DFT results

WC gives the NbVN2(11-20) surface (space group #156) (7.7 Å thick layer) a workfunction of 3.71 eV.

DFT-r2SCAN predicts that the W3Mo4(1 1 0) surface (space group #12) (4.3 Å thick layer) has a workfunction of 4.43 eV.

DFT-PBE predicts that the tetragonal diplatinum silicide(1 0 0) surface (5.9 Å thick layer) has a workfunction of 4.99 eV. In experiments on Pt2Si (I4/mmm), the work function is 5.6 eV.

DFT-PBEsol gives a (001)-oriented slab of TiSi2 (titanium disilicide) (thickness ~8 Å, Zr replacing the outermost Ti atoms) a workfunction of 3.50 eV.

PW91 gives the B1 cadmium monoxide(0 0 1) surface (16.3 Å thick layer) (remark: doubtful) a workfunction of 4.84 eV.

DFT-PBEsol gives the (110) surface of LiAg2Cd (space group Fm-3m) (6.9 Å film) a workfunction of 4.04 eV.

DFT-PBE predicts that the Nb2RhGa(1 1 0) surface (space group #47) (11.6 Å thick layer) has a workfunction of 4.64 eV.

DFT-PBE gives the GaAl2(0 0 1) surface (space group #12) (18.8 Å thick layer) a workfunction of 4.08 eV.

DFT-PBE predicts that the cubic columbium carbide(0 0 1) surface (4.5 Å thick layer) has a workfunction of 3.31 eV. In the lab, NbC (Fm-3m) shows a work function of 3.8 eV.

DFT-PBEsol predicts that a (10-10)-oriented slab of Mg2ZnO3 (approx. thickness: 10 Å, orientation: {211} (parent cubic basis), substitution: Cu for outermost Mg) has a workfunction of 5.91 eV.

DFT-r2SCAN gives the (010) surface of W3Mo (space group Cmmm) (9.0 Å film) a workfunction of 4.82 eV.

DFT (LDA) predicts that the (10-10) surface of alpha-NiS (space group P63/mmc) (8.8 Å film) has a workfunction of 5.56 eV.

DFT-PBEsol gives the (0001) surface of RhPd2 (space group P-3m1) (20.2 Å film) a workfunction of 5.23 eV.

DFT-r2SCAN predicts that the Sn3C2Ge(11-20) surface (space group #156) (5.7 Å thick layer) has a workfunction of 4.36 eV.

DFT-PBE gives the Ta2Nb2CN3(0 1 0) surface (space group #12) (6.0 Å thick layer) a workfunction of 4.04 eV.

DFT-PBEsol predicts that the Ru2NiAl3(1 0 0) surface (space group #65) (6.2 Å thick layer) has a workfunction of 4.83 eV.

DFT-PBE gives the Ta2Nb2Mo2C3(0 0 1) surface (space group #12) (14.0 Å thick layer) a workfunction of 4.57 eV.

DFT-r2SCAN gives the HfZr2CN2(10-10) surface (space group #164) (8.4 Å thick layer) a workfunction of 3.63 eV.

DFT-PBE gives the HfNi4As2(0 0 1) surface (space group #136) (7.5 Å thick layer) a workfunction of 4.58 eV.

DFT-PBEsol predicts that V(S)^{0} (next to 2 Mo and 1 Re) in a sheet of MoReS4 (36-atom supercell) has a workfunction of 4.47 eV.

DFT-PBEsol gives the B32 sodium thallide(0 0 1) surface (3.7 Å thick layer) a workfunction of 2.84 eV.

DFT-PBE gives the B2 AlPt(1 1 0) surface (space group #221) (10.8 Å thick layer) a workfunction of 4.64 eV.

DFT-PBEsol predicts that a (100) film of ZrO2 (about 7 Å thick, with Se for the outermost O) (remark: doubtful) has a workfunction of 4.14 eV.

DFT-PBEsol predicts that the TiNbCN(1 1 0) surface (space group #123) (8.8 Å thick layer) has a workfunction of 3.44 eV.

PBE+D3(BJ) predicts that a sheet of LuNbSe6 (space group Pm) (2 layers) (remark: doubtful) has a workfunction of 5.40 eV.

r2SCAN+SOC gives the (001) surface of Ti6GaAl5 (space group C2/m) (11.8 Å film) a workfunction of 4.16 eV.

WC predicts that the Ni2GeSi(0 1 0) surface (space group #31) (10.7 Å thick layer) has a workfunction of 4.73 eV.

SCAN predicts that a (010)-oriented slab of TiSi (titanium monosilicide) (film thickness ~12 Å) has a workfunction of 3.63 eV.

DFT-PBEsol gives the AgInSn(0 1 0) surface (space group #38) (3.5 Å thick layer) a workfunction of 4.09 eV.

DFT-PBE gives In(Sn) in a sheet of ZrSn2S6 (substituted fraction x = 1/6) a workfunction of 6.73 eV.

DFT-PBE predicts that the MnP-type zirconium monotelluride(0 1 0) surface (7.6 Å thick layer) has a workfunction of 3.80 eV.

PW91 gives the ZrNb2(0 1 0) surface (space group #69) (19.7 Å thick layer) a workfunction of 4.31 eV.